Simulation summary

tetragonal Ga4Au3RhSr2 (space group P-4m2, tetragonal)
functional: r2SCAN meta-GGA
atomic volume: 20.6 Å^3/atom